First-principles data

We ran r²SCAN on Sr3YCu3O8 (I4mm) and found that its volume is 13.0 Å³/atom. When RbKPdC2 (P3m1) is calculated with r²SCAN, the volume is 25.2 Å³/atom. We ran r²SCAN on YB3O6 (P1) and found that its volume is 11.5 Å³/atom. When In3NbMo2S6 (P-62m) is calculated with vdW-DF3-opt2, the volume is 20.6 Å³/atom.